With GFN1-xTB (tight binding), we obtain for W2Se3S [Cm] (+3% (100) biaxial strain) a calculated band gap of 1.13 eV.
Calculations on Ti3SiO8 [R-3] with DFT (PBEsol) (remark: doubtful) yield a calculated band gap of 1.35 eV.
With GFN1-xTB (tight binding), we obtain for Ti3SeS2 [Cm] (+1.6% uniaxial strain along [100]) a calculated band gap of 0.00 eV.
Calculations on Ta3Nb4Ru7 [P4mm] (+2.25% biaxial strain in the (001) plane) with DFT (PBEsol) yield a calculated band gap of 0.00 eV.
With DFT (PBEsol), we obtain for AgIn4AuSn4 [C2] (+1.6% (010) biaxial strain) a calculated band gap of 0.00 eV.
With HSE06@PBE, we obtain for a two-dimensional crystal of germanium selenide a calculated band gap of 1.26 eV.
With HSEsol, we obtain for ZnSn3O4 [I4mm] (-2% uniaxial strain parallel to [001]) a calculated band gap of 1.86 eV.
With DFT-LDA, we obtain for Co4Ge7Si [C2] (uniaxially strained by +1.5% along [100], zero transverse strain) a calculated band gap of 0.00 eV.